Computed values

When KNaNdNbO5 [P4/nmm, no. 129] (temp. 300 K) is calculated with DFT-r2SCAN, the 50% quantile of the κ_L-weighted phonon frequency distribution for a 100 nm grain size is 60 cm^-1 and the 90% quantile of the κ_L-weighted phonon frequency distribution for a 100 nm grain size is 384 cm^-1.
We ran r2SCAN+rVV10 on FeNbS5 [P21/m, no. 11] (temp. 600 K) and found that its 50% quantile of the κ_L-weighted phonon frequency distribution for a 100 nm grain size is 65 cm^-1 and its 90% quantile of the κ_L-weighted phonon frequency distribution for a 100 nm grain size is 210 cm^-1.
We ran DFT-r2SCAN on BaRuTeO6 [P312] (at 300 K) and found that its 50% quantile of the κ_L-weighted phonon frequency distribution for a 100 nm grain size is 69 cm^-1 and its 90% quantile of the κ_L-weighted phonon frequency distribution for a 100 nm grain size is 231 cm^-1.
We ran DFT-r2SCAN on CaGa2S4 [Cccm] (at 300 K) and found that its 50% quantile of the κ_L-weighted phonon frequency distribution for a 100 nm grain size is 73 cm^-1 and its 90% quantile of the κ_L-weighted phonon frequency distribution for a 100 nm grain size is 179 cm^-1.